Simulation summary

Task: estimate the DFT (r2SCAN) result for AcPt2Sn2 (101) (space group I4/mmm, No. 139).
Answer: surface formation energy 1.02 J m-2

Q: What does DFT (PBE) give for La2Ru (211) (space group I4/mcm, No. 140) (remark: perhaps lowered by a distortion)?
A: The surface formation energy is 0.42 J m-2.